Computed values

Task: estimate the r2SCAN+rVV10 result for a slab model of the tetragonal HfO$_{2}$ (101) surface (P42/nmc, free-standing, 5 cation layers) (indexed on a 3.6 × 3.6 × 5.2 Å cell, with 2 × (O replaced by NH) on each face per 45 Å² cell) (remark: not checked against measurements; it may have no barrier to the lower form; only metastable).
Answer: surface stress along the 7.13 Å cell edge (tensile positive) 5.84 N/m, surface stress f$_{⊥}$ (perpendicular to the 7.13 Å cell edge, positive for tension) 5.38 N/m and shear surface stress abs(f$_{12}$) (axis 1 along the 7.13 Å lattice vector) 0.01 N/m